Computed values

Task: estimate the r²SCAN result for Mg8VO9 [I4/mmm].
Answer: spin-spiral stabilization energy relative to the most stable collinear configuration 0.0 meV per magnetic atom, relative reduction in the energy cost of a spin twist due to competing magnetic couplings 100 %, angular deviation δθ from collinearity for the nearest twisted spin pair in the magnetic spiral 0.00 degrees and spin-spiral rotation angle per unit length 0 ° per nm

Q: What does r²SCAN give for CuSc2O4 [P-1]?
A: The ρ_calc is 4.33 g/cc, the signed distance to the hull of all other phases (positive above) is 111 meV/atom and the crystal binding energy relative to isolated atoms is 6.19 eV per atom.

Task: estimate the r²SCAN result for Nb7C2 [C2/m].
Answer: volume 16 Å³/atom

Task: estimate the r2SCAN+rVV10 result for the MgTe (201) surface [P4_2/mnm].
Answer: surface energy per unit area 0.4 J m-2

Q: What does r²SCAN give for Ag2ZnPtO4 [P2/m] (NM calculation)?
A: The computed band gap is 0.5 eV.

Q: What does r²SCAN give for the Nd(CO3)2 (10-1) surface [C2/c]?
A: The E_vac − E_F is 7.8 eV.

Q: What does r²SCAN give for Tb2Tc2O7 [Fd-3m]?
A: The volume is 12 Å³/atom.

Q: What does r2SCAN+rVV10 give for MgAu2S2 [C222]?
A: The enthalpy of formation is -0.6 eV per atom.